{"formula": "amorphous Si3N4 with 4.3 NH2 and 4.3 NH per nm²", "case": "reaction Ru(tmm)(CO)3 → Ru(tmm)(CO)2* + CO (Ru(tmm)(CO)3 = tricarbonyl(trimethylenemethane)ruthenium) at a full inhibitor layer of HCOOH (bound by HCOOH + NH2* → CHO2* + NH3; 4.3 per nm²), 1.16 nm² cell, gas at 10 Pa", "xc": "transition-state theory on ωB97M-V//r2SCAN+rVV10", "remark": "not checked against measurements; an unconfirmed saddle; its edge-sharing tetrahedra may be unusually reactive; one patch of a glass that a learned potential made; the slab has a lower form; with estimated vibrations", "Arrhenius E_a of the reaction from the adsorbed state at 250 °C [eV]": 1.62, "decadic logarithm of the rate coefficient in s⁻¹ for reaction out of the adsorbed state at 250 °C": -2.2, "log10(k_−1/s⁻¹) for the reverse step at 250 °C": 5.4, "log10 of the reactive sticking probability at 250 °C": -14.4}
{"formula": "amorphous HfO2 with 6.7 OH per nm²", "case": "reaction OH* + toluidine → C7H8N* + H2O (toluidine = p-toluidine), 1.19 nm² cell, gas at 10 Pa", "xc": "transition-state theory on r2SCAN+rVV10", "remark": "this method missed its lab check on sticking probabilities; one patch of a glass that a learned potential made; with estimated vibrations", "Arrhenius E_a of the reaction from the adsorbed state at 250 °C [eV]": 0.99, "log10 of the prefactor of the reaction from the adsorbed state in s⁻¹ at 250 °C": 12.8, "decadic logarithm of the rate coefficient in s⁻¹ for reaction out of the adsorbed state at 250 °C": 3.3, "log10 of the reactive sticking probability at 250 °C": -7.3}
{"formula": "clean (110) facet of W", "case": "reaction Hf(MeCp)2Me(OMe) → C14H19HfO* + H* (by C-H scission; Hf(MeCp)2Me(OMe) = methoxo(methyl)bis(methylcyclopentadienyl)hafnium) at a full inhibitor layer of pyridine (bound by pyridine → C5H4N* + ½ H2; 4.7 per nm²), less one molecule per cell,, 1.48 nm² cell, gas at 10 Pa", "xc": "transition-state theory on optB88-vdW//r2SCAN+rVV10", "remark": "not checked against measurements; the reference layer relaxed to a lower form; with estimated vibrations", "Arrhenius E_a of the reaction from the adsorbed state at 250 °C [eV]": 1.44, "decadic logarithm of the rate coefficient in s⁻¹ for reaction out of the adsorbed state at 250 °C": -3.2, "log10 of the reactive sticking probability at 250 °C": -12.7}
{"formula": "a-Al₂O₃ with a surface OH coverage of 7.2 per nm²", "case": "reaction C3H9OSi* + H2 → C3H10OSi + H* at a full inhibitor layer of hexamethyldisilazane (bound by SiMe3(NHSiMe3) + H* → SiC3H9* + SiC3H11N; 2.7 per nm²), 1.11 nm² cell, gas at 10 Pa", "xc": "transition-state theory on optB88-vdW//r2SCAN+rVV10", "remark": "r2SCAN+rVV10 missed its lab check on layers' densities and losses; one patch of a glass that a learned potential made; the slab has a lower form", "Arrhenius E_a of the reaction from the adsorbed state at 250 °C [eV]": 1.77, "decadic logarithm of the rate coefficient in s⁻¹ for reaction out of the adsorbed state at 250 °C": -6.6, "log10(k_−1/s⁻¹) for the reverse step at 250 °C": 7.7, "E_a,des of the gaseous product at 250 °C (Arrhenius) [eV]": 1.22, "lg(k_des/s⁻¹) for gaseous product desorption, T = 250 °C": 6.6, "log10 of the reactive sticking probability at 250 °C": -20.8}
{"formula": "clean (0001) facet of Ru", "case": "reaction RuO4 → RuO3* + O* at a full inhibitor layer of CF3COOH (bound by CF3COOH → C2O2F3* + ½ H2; 6.3 per nm²), 1.57 nm² cell, gas at 10 Pa", "xc": "transition-state theory on optB88-vdW//r2SCAN+rVV10", "remark": "not checked against measurements; from a constrained structure, not a true saddle; the inhibitors move aside, over an unknown barrier; the rate leaves out the wait in a deeper state, so may be far too fast; the top may be a constrained point on the way into the layer; with estimated vibrations", "Arrhenius E_a of the reaction from the adsorbed state at 250 °C [eV]": 3.04, "decadic logarithm of the rate coefficient in s⁻¹ for reaction out of the adsorbed state at 250 °C": -17.2, "log10(k_−1/s⁻¹) for the reverse step at 250 °C": -32.5, "log10 of the reactive sticking probability at 250 °C": -30.6}
{"formula": "bare TiN(100)", "case": "reaction MoCl5 → MoCl5* (between the inhibitors) at a full inhibitor layer of benzotriazole (bound by benzotriazole → C6H4N3* + ½ H2; 5.0 per nm²), less one molecule per cell,, 1.78 nm² cell, gas at 10 Pa", "xc": "transition-state theory on r2SCAN+rVV10", "remark": "not checked against measurements; from a constrained structure, not a true saddle; its electronic state is in doubt; the adsorbed precursor is ionized, so this holds only at about one per cell; the top may be a constrained point on the way into the layer; with estimated vibrations", "Arrhenius E_a of the reaction from the adsorbed state at 400 °C [eV]": 1.37, "log10 of the prefactor of the reaction from the adsorbed state in s⁻¹ at 400 °C": 12.2, "decadic logarithm of the rate coefficient in s⁻¹ for reaction out of the adsorbed state at 400 °C": 1.9, "log10 of the site-normalised forward rate (s⁻¹) at 400 °C, reverse step neglected": -3.2}
{"formula": "a-SiO₂ with a surface OH coverage of 4.1 per nm²", "case": "reaction O-H* + Hf(NMe2)4 → O-Hf(NMe2)3* + HNMe2 (Hf(NMe2)4 = tetrakis(dimethylamido)hafnium) at a full inhibitor layer of 1,3-diisopropylimidazol-2-ylidene (bound by IiPr + H* → C9H17N2*; 0.7 per nm²), 1.45 nm² cell, gas at 10 Pa", "xc": "transition-state theory on optB88-vdW//r2SCAN+rVV10", "remark": "not checked against measurements; from a constrained structure, not a true saddle; one patch of a glass that a learned potential made; the slab has a lower form; with estimated vibrations", "Arrhenius E_a of the reaction from the adsorbed state at 250 °C [eV]": 0.20, "decadic logarithm of the rate coefficient in s⁻¹ for reaction out of the adsorbed state at 250 °C": 11.2, "log10(k_−1/s⁻¹) for the reverse step at 250 °C": 3.0, "log10 of the reactive sticking probability at 250 °C": 0.0}
{"formula": "clean (110) facet of Mo", "case": "reaction tBuCOOH → C5H9O* + O* + H* (in which further bonds part too; tBuCOOH = pivalic acid), 1.12 nm² cell, gas at 10 Pa", "xc": "transition-state theory on r2SCAN+rVV10", "remark": "this method missed its lab check on sticking probabilities", "Arrhenius E_a of the reaction from the adsorbed state at 250 °C [eV]": 0.35, "log10 of the prefactor of the reaction from the adsorbed state in s⁻¹ at 250 °C": 13.0, "decadic logarithm of the rate coefficient in s⁻¹ for reaction out of the adsorbed state at 250 °C": 9.7, "log10 of the reactive sticking probability at 250 °C": 0.0}
{"formula": "hydroxylated m-ZrO₂(1̄11) with 4.5 bridging OH/nm²", "case": "reaction O-H* + HfCl4 → O-HfCl3* + HCl at a full inhibitor layer of butanal (bound by butanal + H* → C4H9O*; 3.0 per nm²), less one molecule per cell,, 1.33 nm² cell, gas at 10 Pa", "xc": "transition-state theory on ωB97M-V//r2SCAN+rVV10", "remark": "not checked against measurements; from a constrained structure, not a true saddle; the true top may be higher; with estimated vibrations", "Arrhenius E_a of the reaction from the adsorbed state at 250 °C [eV]": 0.55, "decadic logarithm of the rate coefficient in s⁻¹ for reaction out of the adsorbed state at 250 °C": 7.8, "log10 of the reactive sticking probability at 250 °C": 0.0}
{"formula": "bare Cu(111)", "case": "reaction Hf(NEtMe)4 → C12H31HfN4* + H* (by C-H scission; Hf(NEtMe)4 = tetrakis(ethylmethylamido)hafnium) at a full inhibitor layer of acetic acid (bound by AcOH → C2H3O2* + ½ H2; 6.7 per nm²), less one molecule per cell,, 1.48 nm² cell, gas at 10 Pa", "xc": "transition-state theory on rev-vdW-DF2//r2SCAN+rVV10", "remark": "not checked against measurements; an unconfirmed saddle; the inhibitors move aside, over an unknown barrier; with estimated vibrations", "Arrhenius E_a of the reaction from the adsorbed state at 250 °C [eV]": 1.41, "decadic logarithm of the rate coefficient in s⁻¹ for reaction out of the adsorbed state at 250 °C": -1.1, "log10 of the reactive sticking probability at 250 °C": -16.7}
{"formula": "Si(100)-(2×1), with one H on each dimer atom, carrying the product of Si-H* + MoCl5 → Si-MoCl4* + HCl", "case": "reaction MoCl4* + H2 → MoHCl3* + HCl, 1.18 nm² cell, gas at 10 Pa", "xc": "transition-state theory on HSE06-D3(BJ)//r2SCAN+rVV10", "remark": "not checked against measurements", "Arrhenius E_a of the reaction from the adsorbed state at 250 °C [eV]": 0.69, "decadic logarithm of the rate coefficient in s⁻¹ for reaction out of the adsorbed state at 250 °C": 2.5, "log10(k_−1/s⁻¹) for the reverse step at 250 °C": 9.9, "E_a,des of the gaseous product at 250 °C (Arrhenius) [eV]": 0.14, "lg(k_des/s⁻¹) for gaseous product desorption, T = 250 °C": 12.5, "log10 of the reactive sticking probability at 250 °C": -9.6}
{"formula": "bare Ge(100), with buckled dimers (p(2×2))", "case": "reaction B2H6 → B2H5* + H*, 1.28 nm² cell, gas at 10 Pa", "xc": "transition-state theory on HSE06-D3(BJ)//r2SCAN+rVV10", "remark": "r2SCAN+rVV10 missed its lab check on sticking probabilities; a lower path may exist; other bonds change too", "Arrhenius E_a of the reaction from the adsorbed state at 250 °C [eV]": 0.58, "decadic logarithm of the rate coefficient in s⁻¹ for reaction out of the adsorbed state at 250 °C": 6.7, "log10(k_−1/s⁻¹) for the reverse step at 250 °C": -1.0, "log10 of the site-normalised forward rate (s⁻¹) at 250 °C, reverse step neglected": 0.2}